Calculated properties

Within DFT (r2SCAN), Na₂₃Nb₈O₃₂ in P1 (remark: the magnetic order is undecided) is found to have a net moment of 0.02 μB per atom.

Within DFT (r2SCAN), SrNiO₂ in Pnma is found to have a net moment of 0.00 μB per atom.

Within DFT (r2SCAN), CsK3 in P63/mmc (remark: the magnetic order is undecided) is found to have a net moment of 0.12 μB per atom.

Ba₆CaZr(BO₃)₆ in R3̄ was studied in r2SCAN+rVV10, where its net moment equals 0.00 μB per atom.

Sr₆Mg₂Sb₂Te₅ in P3̄m1 was studied in r2SCAN+rVV10, where its net moment equals 0.00 μB per atom.

KBa₁₄GdNi₁₆O₃₂ in Pm was studied in r2SCAN+U (remark: the magnetic order is undecided), where its net moment equals 0.11 μB per atom.

Within DFT (r2SCAN), KBaTi₄Si₈O₂₄ in C2/m (remark: the magnetic order is undecided) is found to have a net moment of 0.08 μB per atom.

CsK2Bi2Ta3O12 in R-3m was studied in DFT (r2SCAN), where its net moment equals 0.00 μB per atom.